Computed values

r²SCAN gives an In atom (neighbours O at 2.13, 2.15, 2.15, 2.21 and 2.37 Å; nearest metal Ga at 3.00 Å; 5.47 Å from the defect) at an O vacancy holding one H (charge 0; as H on metal; the missing O was bonded to 2 Ga and 1 Zn; nearest metals Ga at 1.7 Å, Ga at 1.8 Å, Zn at 3.1 Å, Zn at 3.4 Å and In at 3.8 Å) in underdense amorphous InGaZnO4 of density 5.24 g/cm³ (remark: not checked against measurements; a learned potential made the glass; this method's Ga and In couplings were 30 to 70% too small in two measured radicals; the isotropic part lacks core polarization; this form is never the stable one in HSE06) an a_iso(¹¹⁵In) of 34.9 MHz, a ¹¹⁵In hyperfine coupling tensor principal component (smallest in magnitude) of 34.6 MHz, a principal hyperfine parameter Aii of ¹¹⁵In (second largest in magnitude) of 34.7 MHz and a ¹¹⁵In HFCC (largest-magnitude principal component) of 35.2 MHz.